Simulation summary

r²SCAN gives baddeleyite-type niobium(V) oxynitride(001) (space group P21/c) (N-terminated, with O beneath) a surface formation energy of 1.61 J m⁻². r²SCAN gives tetragonal GaMg8(100) (space group I4/mmm) (terminated by half a layer of Mg2Ga, with 2 Mg beneath) a surface formation energy of 0.75 J m⁻². r²SCAN gives monoclinic W17O47(100) (space group P2/m) (O-terminated, with O, W and O beneath) a surface formation energy of 0.96 J m⁻². r²SCAN predicts that monoclinic TiCu2Te3(100) (space group C2/m) (Cu-terminated, with 2 Te beneath) has a surface formation energy of 0.30 J m⁻². r²SCAN predicts that the (101) surface of SrTi(PO4)2 (space group C2/m) (ending in 2 O over 2 O and P) has a surface formation energy of 0.66 J m⁻². r2SCAN+U gives 3R-copper(I) chromite(01-12) (O-terminated, with CuCr beneath) a surface formation energy of 1.15 J m⁻². r²SCAN predicts that monoclinic CrLa2O6(001) (space group C2/c) (LaO-terminated, with O beneath) has a surface formation energy of 0.73 J m⁻². r²SCAN gives monoclinic Y6C3S2(10-1) (space group C2/m) (terminated by 3 Y, with C3S2 beneath) a surface formation energy of 0.92 J m⁻². r²SCAN gives the (10-14) surface of NaErSe2 (space group R-3m) (ending in Se over NaEr) a surface formation energy of 0.45 J m⁻². r2SCAN+rVV10 gives the (10-1) surface of Cs(C2HO4)(C2H2O4)·2H2O (space group P-1) (ending in O over 2 H) a surface formation energy of 0.34 J m⁻². r²SCAN predicts that the (001) surface plane of baryte (barium sulphate) (O-terminated, with O and Ba beneath) has a surface formation energy of 0.40 J m⁻². r²SCAN gives cubic TlCa3(111) (space group Fm-3m) (terminated by half a layer of Ca, with Ca and Tl beneath) a surface formation energy of 0.51 J m⁻². r2SCAN+U gives rhombohedral SnMnF6(01-12) (space group R-3) (F-terminated, with 2 F beneath) a surface formation energy of 0.39 J m⁻². r²SCAN gives monoclinic Ag2SiS3(100) (space group P21/c) (Ag-terminated, with S beneath) a surface formation energy of 0.34 J m⁻². r²SCAN predicts that monoclinic copper difluoride(110) (terminated by half a layer of F, with half a layer of Cu, half a layer of F and Cu beneath) has a surface formation energy of 0.49 J m⁻². r²SCAN predicts that orthorhombic TlPr2(010) (space group Pmmn) (Pr-terminated, with Pr2Tl2 beneath) has a surface formation energy of 0.94 J m⁻².